Computed values

We ran HSE on AgIn3P2Te2 in P-4m2, no. 115 and found that its calculated widest band gap in the vicinity of the Fermi level is 0.703 eV and its calculated energy of the lowest unoccupied state relative to the highest occupied state is 0.703 eV.
We ran r2SCAN+D3(BJ)-ATM on a neutral Sn interstitial in Sr5Pd2Sn in Fmmm (32-atom cell) (remark: doubtful: a label or description may not fit the structure that was computed) and found that its DOS near E_F (about ±0.4 eV) is 0.507 states/eV per atom.
When TaPd11Sn4 in P4/mmm, no. 123 (middle dopant pair) is calculated with r²SCAN, the pair interaction energy E_int (negative values indicate attraction) is -0.049 eV.
We ran GGA-PBEsol on Ni7In3 in C2/m and found that its heat of formation is -0.1 eV/atom.
When the (110) surface plane of TaMn in Pm-3m, no. 221 (d_slab = 8.6 Å) is calculated with optB88-vdW (remark: doubtful: it includes the strain energy of another functional's geometry), the surface energy per unit area is 3.2 J/m².
In the lab, undoped ZnTiO3 (R-3) shows a band gap of 3.06 eV. When Ge substituting for Zn in ilmenite-type ZnTiO3 in R-3 (1 in 8) is calculated with HSE12s (remark: doubtful), the calculated widest band gap in the vicinity of the Fermi level is 2.760 eV.
We ran r²SCAN on the (101) surface plane of Ba4SrZn5 in P4/mmm, no. 123 (d_slab = 11.6 Å) and found that its work function is 2.8 eV.
We ran HSE on substitutional Zn on the Ni site in Ni4Si in I4/m, no. 87 (with 6.25% zinc) and found that its DOS near E_F (about ±0.4 eV) is 0.527 states/eV per atom.